{"compound": "(100)-oriented SrCuCo2F8 surface", "space_group": "Cmmm", "system": "film thickness 10.2 Å", "method": "DFT (PBEsol)", "calculated Eg [eV]": 0.00}
{"compound": "(110)-oriented Hf2VZn surface", "space_group": "P4/mmm", "system": "film thickness 20.8 Å", "method": "DFT (PBEsol)", "remark": "doubtful", "calculated Eg [eV]": 0.00}
{"compound": "BaMn3As3", "space_group": "P63/m", "method": "EV93", "calculated Eg [eV]": 0.00}
{"compound": "NbAl2W12", "space_group": "I4/m", "method": "DFT (PBEsol)", "calculated Eg [eV]": 0.00}
{"compound": "(100)-oriented LaTaGe surface", "space_group": "P4/nmm", "system": "film thickness 8.1 Å", "method": "DFT (PBEsol)", "calculated Eg [eV]": 0.00}
{"compound": "(110)-oriented TaMo2 surface", "space_group": "P4/mmm", "system": "film thickness 6.7 Å", "method": "vdW-DF3-opt1", "calculated Eg [eV]": 0.00}
{"compound": "BaSrPtO3", "space_group": "C2/m", "system": "(100) surface, 6.5 Å film", "method": "r2SCAN meta-GGA", "calculated Eg [eV]": 0.89}
{"compound": "PdFeCu3Ni2", "space_group": "P1", "method": "r2SCAN meta-GGA", "calculated Eg [eV]": 0.00}
{"compound": "Rb2TiF5", "space_group": "Immm", "method": "HSEsol", "calculated Eg [eV]": 2.69}
{"compound": "BaNi2Si", "system": "film, in (100) orientation,, thickness ≈ 10 Å, Ca substituted for the outermost Ba", "method": "HSE06 hybrid DFT", "calculated Eg [eV]": 0.00}
{"compound": "HfNb2Si2", "system": "(100) film, about 10 Å thick (on the ordered crystal's own axes), with Zr for the outermost Nb", "method": "HSE06 hybrid DFT", "calculated Eg [eV]": 0.00}
{"compound": "Y5N", "space_group": "R-3m", "method": "v2-sregTM", "calculated Eg [eV]": 0.00}